Computed values

crystal	symmetry	theory	result
CoFe5N6	No. 5	DFT-r2SCAN	volume 10.7 Å³ per atom
LiMnPO4	No. 74	r2SCAN+U	total magnetic moment per atom 0.00 μ_B/atom
Ga3SbAs2	Cmc21	DFT-r2SCAN	formation energy from the elements -0.34 eV atom⁻¹
HfV3WOs	No. 160	DFT-r2SCAN	volume 15.2 Å³ per atom
Pd3AsS5	P212121	DFT-r2SCAN	bulk elastic modulus 60 GPa
chalcopyrite MgSiAs2(110) surface	No. 122	the study of adsorption in HSE06 (starting from r2SCAN's structures)	HSE06 adsorption energy of O 0.11 eV; HSE06 adsorption energy of S -0.24 eV; E_ads(O) − E_ads(S) (HSE06) 0.35 eV
Li9RhPt6Al20(100) surface	No. 12	r2SCAN+rVV10	WF 3.57 eV
PtGaSi(111) surface	No. 216	learned potential, on a structure that it relaxed and DFT didn't	machine-learning force field (MLFF) adsorption energy ΔE_ads of H at a geometry relaxed only with the MLFF -0.32 eV; E_ads of CO (MLIP energy and geometry, no DFT relaxation) -0.39 eV; machine-learning force field (MLFF) ΔE_ads(H) − ΔE_ads(CO) after MLFF relaxation with no DFT refinement 0.08 eV